Simulation summary

We ran HSE06@PBE on ZnS (No. 8) and found that its calculated largest spacing between adjacent energy levels near the Fermi level is 3.430 eV and its calculated E_LUMO − E_HOMO is 3.430 eV. In the lab, ZnS (sphalerite, F-43m) shows a band gap of 3.6 eV.
We ran PET-MAD-S 1.6 (machine-learned potential) on the (110) facet of Rb4HCl3 (No. 123) (film 6.5 angstroms in thickness) and found that its γ_surf is 0.13 J/m^2.